{"formula": "quaternary Heusler VFeCoAl(110) slab", "case": "slab: large", "xc": "learned potential, on a structure that it relaxed and DFT didn't", "MLIP adsorption energy of C (MLIP-relaxed structure, no DFT relaxation) [eV]": 1.367, "E_ads of CH₃ (MLIP energy and geometry, no DFT relaxation) [eV]": -0.05, "MLIP adsorption energy of C relative to that of CH₃ (MLIP-relaxed structure, no DFT relaxation) [eV]": 1.41}